DFT results

When a chlorine-for-oxygen substitution in 2H-silver aluminate (1 in 16) is calculated with PW91 (remark: doubtful: it includes the strain energy of another functional's geometry), the substitutional energy is 3.9 eV.

When a copper-for-gold substitution (next to 6 Ga and 3 Zn) in GaZnAu (P31m) (1 in 9) is calculated with PBEsol, the substitutional energy is 0.2 eV.

When Bi substituting for Mo in TiMoSe4 (P-6m2) (1 in 4) is calculated with PBE+D3(BJ), the substitutional energy is 4.1 eV.

We ran PBE on an aluminum-for-silicon substitution (next to 3 C) in GeSi3C3Sn (P3m1) (1 in 12) (remark: doubtful: it includes the strain energy of another functional's geometry) and found that its substitutional energy is -1.4 eV.

When an aluminum-for-zirconium substitution in ZrHfS4 (P-3m1) (1 in 4) is calculated with r²SCAN+rVV10 (remark: doubtful: it includes the strain energy of another functional's geometry), the substitutional energy is 3.6 eV.

We ran SevenNet-0 (machine-learned potential) on O substituting for N (next to 3 Ge) in Zr3Ge3N8 (R3) (1 in 16) and found that its substitutional energy is -2.1 eV.

When As substituting for Te in Hg2STe (R3m) (1 in 7) is calculated with PET-OMAD-S (machine-learned potential), the substitutional energy is 0.7 eV.

When Ti substituting for Ta in AlTaO4 (Cmmm) (1 in 4) is calculated with vdW-DF-cx (remark: doubtful: it includes the strain energy of another functional's geometry), the substitutional energy is 1.1 eV.

We ran PBE+rVV10L on C substituting for N (next to 3 Cr and 3 W) in W2MoCrN4 (Cm) (1 in 12) (remark: doubtful: it includes the strain energy of another functional's geometry) and found that its substitutional energy is 0.4 eV.

We ran PBEsol on I substituting for Te (next to 2 Ga) in AlGaS2Te (Imm2) (1 in 6) and found that its substitutional energy is 0.8 eV.

When a tin-for-phosphorus substitution (site 2 of 5) in Al4Ga4P5As3 (Cm) (1 in 10) is calculated with r2SCAN, the substitutional energy is 2.7 eV.

When a lead-for-sodium substitution in NaTlF2 (R-3m) (1 in 7) is calculated with PBEsol (remark: doubtful), the substitutional energy is 2.2 eV.

When a germanium-for-silicon substitution in Ru2LaSi2 (I4/mmm) (1 in 10) is calculated with PBEsol, the substitutional energy is 0.5 eV.

When a zinc substitutional in copper (1 in 27) is calculated with PET-MAD-S 1.6 (machine-learned potential), the substitutional energy is -0.4 eV.

We ran PBE+D3(BJ) on Sb substituting for Se (site 1 of 3) in Sn4S5Se3 (P1) (1 in 6) and found that its substitutional energy is 1.5 eV.

When a silicon-for-phosphorus substitution in wurtzite boron phosphide (P6_3mc) (1 in 18) is calculated with LDA (remark: doubtful: it includes the strain energy of another functional's geometry), the substitutional energy is 1.7 eV.